Calculated properties

Crystal	Case	Method	Remark	Result
otherwise H-passivated 4H-SiC(000-1) surface with bilayer-high steps	reaction SiCl3CH3(g) → SiCl2CH3* + Cl* (dissociative adsorption; SiCl2CH3 goes to the C atom and Cl to the Si atom) at an atom of a step's edge and the lower terrace's nearest (bare Si and bare C), surface cell area 2.62 nm²	transition-state theory on rev-vdW-DF2//r2SCAN+rVV10	r2SCAN+rVV10 missed its lab check on barriers	log10 of the rate of crossing the barrier in s⁻¹ (from the gas at 1 Torr, per free site, 1100 °C) 0.6; log10 of the rate of crossing the barrier in s⁻¹ (from the gas at 1 Torr, per free site, 1350 °C) 0.7; log10 of the rate of crossing the barrier in s⁻¹ (from the gas at 1 Torr, per free site, 1600 °C) 0.7; log10 of the rate constant of crossing the barrier in s⁻¹ (from the adsorbed state, 1100 °C) 9.5; log10 of the rate constant of crossing the barrier in s⁻¹ (from the adsorbed state, 1350 °C) 9.7; log10 of the rate constant of crossing the barrier in s⁻¹ (from the adsorbed state, 1600 °C) 10.0
a Si dangling bond (backed by two N and one O) near the interface of Si4O5N2 on Si(001)	4.1 Å into the amorphous Si4O5N2 from interface 1, total charge 0, reaction: Si-H + HF → Si-F + H2	HISS	one path at one site in one model; an end point may not be fully relaxed; the path dips below its end; the products have a lower arrangement; not checked against measurements	reaction energy (final less initial state) -0.82 eV
polar orthorhombic (Pca21) HfO2 with Ti on 6.25% of the cation sites	(001) film at -2% biaxial strain, one quasi-random Hf30Ti2O64 cell	r2SCAN+rVV10	-	mean Bader charge of Ti 2.36 e; mean Bader charge of Hf 2.72 e; mean Bader charge of O -1.35 e
amorphous In-Ga-Zn oxide (In:Ga:Zn = 1:1:2)	Zn atom (bonded to 4 O; to 5 O without the defect; 3.99 Å from the defect) at an O vacancy holding two H (charge 0; as two H on metals; the missing O was bonded to 2 In and 2 Zn; nearest metals Zn at 2.1 Å, Zn at 2.2 Å, In at 2.2 Å, In at 2.5 Å and Zn at 3.5 Å)	DFT (r2SCAN)	not checked against measurements; a learned potential made the glass; with the core hole its sign may differ	initial-state Zn 1s binding-energy shift (relative to its element's mean in the defect-free film) 0.00 eV; initial-state Zn 1s binding-energy shift (relative to the same atom without the defect) 0.01 eV
BPSG dielectric containing three boron and two phosphorus atoms per 14 silicon atoms (represented by Si28B6P4O75)	reaction B-O + H2 → B-H + H-O of one molecule with one B-O bond, on average for 3 bonds taken as representative	r2SCAN+rVV10	barely checked against measurements; the glass is a bond-switching model; probably about 0.2 eV too low, to judge by coupled cluster on molecules; at some sites the attacked bond doesn't fully break	transition-state energy (relative to the free gas and the empty glass) 2.12 eV; activation barrier (from the molecule's lowest state beside the bond) 2.22 eV
gas-phase reaction B(NHMe)3 → B(NHMe)2 + NHMe	-	CCSD(T)//PBE0-D3(BJ)	not checked against measurements	bond dissociation enthalpy at 298 K 491.0 kJ/mol
gaseous MoO2(NH2)2⁺	doublet, cation of: diamidodioxomolybdenum	ωB97X-D3(BJ)	-	Mo-O distance (center to ligand) 1.659 Å; shortest Mo-N distance (center to ligand) 1.905 Å; longest Mo-N distance (center to ligand) 2.125 Å; N-Mo-N angle 106 degrees; smallest N-Mo-O angle 106 degrees; largest N-Mo-O angle 113 degrees
gas-phase reaction Ru(acac)2(CO)2 → Ru(acac)(CO)2 + acac	acac: acetylacetonato	ωB97M(2)//PBE0-D3(BJ)	not checked against measurements	bond dissociation enthalpy at 298 K 335.0 kJ/mol